Simulation summary

* C at the Σ13 (510)[001] symmetric tilt grain boundary in bcc Mo, one solute atom per 0.76 nm²: r2SCAN (remark: only its sign was checked against measurements) Rice-Wang change in the work of separation per solute atom (negative if embrittling) (solute at its most stable site on either fracture surface) -0.29 eV, change in the work of separation per area (solute at its most stable site on either fracture surface) -0.06 J/m²
* gaseous HfCl(OH)3⁺, doublet, cation of: chlorotrihydroxohafnium: ωB97X-D3(BJ) Hirshfeld charge on the Hf atom 1.07 e, Hirshfeld charge on the Cl atom 0.11 e, least positive Hirshfeld charge on one hydroxo ligand -0.11 e, most positive Hirshfeld charge on one hydroxo ligand 0.03 e, Hirshfeld spin population on the Hf atom -0.01, Hirshfeld spin population on the Cl atom 0.56
* wurtzite GaN in P6₃mc, Coᵢ, charge +2, spin 3/2, about C3v symmetry: r2SCAN on HSE06 geometries net spin on all the Co atoms 2.39 electrons, net spin on all the Ga atoms 0.05 electrons, net spin on all the N atoms 0.56 electrons
* dissociative electron capture by gaseous ZrO(OH)₂ to give Zr(OH)₂ + O⁻: CCSD(T)//ωB97X-D3(BJ) (remark: not checked against measurements; a ground state's spin is unsure) thermochemical threshold energy at 0 K 6.21 eV
* In-Ga-Zn oxide (amorphous, 2:2:1 metal atomic ratio), H atom (of a hydroxyl; nearest O at 0.973 and 2.29 Å; its O has In at 2.22 Å (which has 5 O), In at 2.28 Å (6 O), In at 2.42 Å (5 O)) at interstitial H (charge +1; as a hydroxyl; nearest metals In at 2.6 Å, In at 2.8 Å, In at 2.9 Å, In at 3.0 Å and Ga at 3.1 Å): r2SCAN (remark: such values missed their lab check, which had only other elements; a learned potential made the glass) quadrupole coupling C_Q of ²H 0.276 MHz, field-gradient asymmetry η 0.03
* gas-phase reaction Zn(SiCl3)Cl → ZnCl + SiCl3: PBE0-D3(BJ) Zn-Si distance to the leaving ligand in the reactant 2.323 Å, total Wiberg-Mayer bond order to the leaving ligand 0.62, relaxed force constant of the bond that breaks 149 N/m, Bader charge on the leaving ligand in the reactant -0.14 e, electronic dissociation energy to unrelaxed fragments 291 kJ/mol
* reaction Ti(CH3)(NH3)Cp2* → Ti(CH3)(NH2)Cp2* + H* on N/Ti-terminated TiN(100): optB88-vdW//rev-vdW-DF2 (remark: this method puts whole depositions too far uphill) reaction energy (each species adsorbed separately) -0.32 eV
* cubic CdTe in F4̄3m, 1/6[112̄](111) slip, in the glide set, under 2% tensile biaxial strain in the plane: r2SCAN slip vector length 2.731 Å